Computed values

* Rh (Fm-3m), free-standing 0.66 nm thick (111) film, 3 atomic layers, with 8 N atoms/nm² adsorbed in an ordered layer on the top face: PBEsol on rescaled r²SCAN geometries (remark: functionals differ widely on its moments) largest atomic magnetic moment 0.00 μB
* the reaction CH2NH* → CHNH* + H* on Si-terminated CoSi2(111): rev-vdW-DF2 C-H distance in the transition state (breaking bond) 1.50 Å, magnitude of the transition state's imaginary frequency (rigid slab) 865 cm-1, net Bader charge on the adsorbate in the transition state -1.14 e, zero-point correction to the forward barrier -0.16 eV
* CH3C* dissociation into CH3* and C* on Co(0001): rev-vdW-DF2 (remark: not checked against measurements) reaction energy (each species adsorbed separately) 0.72 eV
* Ruddlesden-Popper form of Sr4Ti3O10, (001) film at +1% biaxial strain, space group Fmm2, the ideal Ruddlesden-Popper cell's axes a ≤ b, single domain at 0 K and fixed strain: GGA-PBEsol (remark: the same calculation in r2SCAN+rVV10 missed its lab check; functionals disagree on whether it's polar; the cell is polar, so this may be a frozen ferroelectric's response; its symmetry isn't settled) lowest principal static permittivity 35.1, middle principal static permittivity 172, highest principal static permittivity 333
* clean TiN(100) surface, bis(cyclopentadienyl)dihydridomolybdenum adsorbed on a full inhibitor layer of bis(dimethylamino)dimethylsilane (bound by SiMe2(NMe2)2 → SiC4H12N* + C2H6N*; 1.1 per nm²), cell footprint 1.78 nm²: rev-vdW-DF2//r²SCAN+rVV10 (remark: not checked against measurements; its electronic state is in doubt) molecular adsorption energy (negative if bound) -0.59 eV
* rutile TiO2 with 2 Dy for Ti and 1 O vacancy in 8 formula units, lowest arrangement found, stress-free, space group Imm2, the ideal rutile cell's axes a ≤ b: LDA (remark: the same calculation in r2SCAN+rVV10 missed its lab check; undoped rutile TiO2 comes out much too soft) soft-mode frequency along a 60 cm-1, soft-mode frequency along b 60 cm-1, soft-mode frequency along c 119 cm-1, soft-mode share of the ionic permittivity along a 0.14, soft-mode share of the ionic permittivity along b 0.14, soft-mode share of the ionic permittivity along c 0.21
* Ga/Cl co-substituted rutile TiO2 (1 Ti-site Ga and 1 O-site Cl per 8 f.u.), most stable of the configurations tested, unstressed, monoclinic Cm, axes as in ideal rutile with a ≤ b: GGA-PBEsol (remark: not checked against measurements; the cell is polar, so this may be a frozen ferroelectric's response; undoped rutile TiO2 comes out much too soft; includes local shifts around the defects) ionic polarization from formal charges 25.9 μC/cm²
* indium arsenide, Nb_{In}: DD-RSH-CAM (remark: this method missed its lab check on levels) emission width at 300 K (hole capture at charge 0) 0.19 eV